PBEsol interface lineup with HSE06 oxide band edges predicts that the ZrN/HfO2/SiO2 heterostructure (t_HfO2 = 1.8 nm, t_SiO2 = 0.7 nm) whose cap, oxygen and contact planes respectively contain 1 Zr, 3 vacant site(s) and 4 vacant site(s) has an effective work function (EWF) of 4.13 eV.
PBEsol interface line-up with HSE06 oxide band edges predicts that HfN on 1.8 nm HfO2 and 0.7 nm SiO2, oxygen plane with 1 N has an effective work function (EWF) of 3.84 eV.
PBEsol interface line-up with HSE06 oxide band edges predicts that WC/HfO2 (2.6 nm)/SiO2 (0.4 nm) with 1 Y in the cap plane and 2 N in the oxygen plane has an effective work function (EWF) of 4.49 eV.
PBEsol interface lineup with HSE06 oxide band edges predicts that NbN-gated MOS stack of 1.4-nm-thick HfO2 on 0.8-nm-thick SiO2 incorporating 3 N at the oxygen plane, 4 Hf at the contact plane and 4 C at the second atomic plane has an effective work function (EWF) of 3.81 eV.